[DFT-r2SCAN] ErAgPb (space group P-62m), (0001) surface, ending in Ag3Pb2 over Er3Pb: work function φ = 4.62 eV